When the reaction Si3H8 → SiH(SiH3)2* + H* on buckled-dimer p(2×2) phase of the clean (100) face of silicon (1.18 nm² cell) is calculated with optB88-vdW//r2SCAN+rVV10 (remark: r2SCAN+rVV10 missed its lab check on barriers; a lower path may exist; an unconfirmed saddle; the saddle may be that of another motion), the activation energy from the adsorbed state is 0.16 eV and the E$_{TS}$ relative to the separated reactants is -0.73 eV.
We ran rev-vdW-DF2//r2SCAN+rVV10 on the reaction O-H* + Ru(C6H6)(chd) → O-Ru(chd)(C6H6·H)* (Ru(C6H6)(chd) = (benzene)(1,3-cyclohexadiene)ruthenium) on SiOCH model surface of methylated a-SiO$_{2}$ (2.8 Si-CH$_{3}$/nm², 1.4 OH/nm²) (1.45 nm² cell) (remark: r2SCAN+rVV10 missed its lab check on barriers; a higher saddle may lie on the way; a lower path may exist; one patch of a glass that a learned potential made; the slab may have a lower form) and found that its activation energy from the adsorbed state is 1.47 eV and its E$_{TS}$ relative to the separated reactants is 0.78 eV.
We ran HSE06-D3(BJ)//r2SCAN+rVV10 on the reaction Ge2H6(g) → GeH3* + GeH3* (dissociative adsorption) at two neighbouring rebonded atoms at a step's foot (bare Ge and bare Ge) on otherwise H-covered Si(001)-2×1 with rebonded SB steps (4.73 nm² cell) (remark: r2SCAN+rVV10 missed its lab check on barriers) and found that its activation barrier relative to the adsorbed state is 0.53 eV, its E$_{TS}$ relative to separated reactants is -0.18 eV and its backward reaction barrier is 2.43 eV.
We ran r2SCAN+rVV10 on the reaction O-H* + RuO4 → O-RuO3(OH)* on amorphous Al2O3 with 7.2 OH per nm² (1.11 nm² cell) (remark: this method missed its lab check on barriers; includes a surface proton's move; one patch of a glass that a learned potential made; other bonds change too; the slab has a lower form) and found that its activation energy from the adsorbed state is 1.33 eV.
When the reaction Ru(dmbd)(CO)3 → Ru(dmbd)(CO)2* + CO (Ru(dmbd)(CO)3 = tricarbonyl(2,3-dimethylbutadiene)ruthenium) on β-Si3N4(0001) with 6.0 OH and 6.0 NH per nm² (1.50 nm² cell) is calculated with rev-vdW-DF2//r2SCAN+rVV10 (remark: r2SCAN+rVV10 missed its lab check on barriers; the slab has a lower form), the activation energy from the adsorbed state is 1.56 eV and the E$_{TS}$ relative to the separated reactants is 1.02 eV.
We ran r2SCAN+rVV10 on the ligand transfer O* + CCl4 → O-CCl3* + Cl*, which hands Cl to a top Hf atom (originally bonded to 5 O) on bare amorphous HfO2 (1.19 nm² cell) (remark: not checked against measurements; a lower path may exist; one patch of a glass that a learned potential made) and found that its activation barrier relative to the adsorbed state is 0.64 eV, its transition state energy with respect to the separated reactants is -0.27 eV, its backward reaction barrier is 1.82 eV and its overall energy barrier (largest energy rise from any state to any later state) is 0.64 eV.
When the ligand transfer F* + BCl3 → Cl* + BFCl2, which hands Cl to a top La atom (originally bonded to 9 F) on (0001) surface of LaF$_{3}$ (1.33 nm² cell) is calculated with HSE06-D3(BJ)//r2SCAN+rVV10 (remark: r2SCAN+rVV10 missed its lab check on barriers), the activation barrier relative to the adsorbed state is 0.43 eV, the transition state energy with respect to the separated reactants is -0.99 eV, the reverse barrier from the adsorbed products is 0.32 eV and the overall energy barrier, desorption included (largest energy rise from any state to any later state) is 0.58 eV.
We ran RPBE//r2SCAN+rVV10 on the reaction C3H7Cl2Si* + H2O → C3H8Cl2Si + OH* at a full inhibitor layer of trichloro(propyl)silane (bound by Si(nPr)Cl3 → SiC3H7Cl2* + Cl*; 2.0 per nm²) on bare copper(111) (1.48 nm² cell) (remark: r2SCAN+rVV10 missed its lab check on layers' densities and losses; includes a rearrangement of the surface) and found that its activation energy from the adsorbed state is 1.39 eV.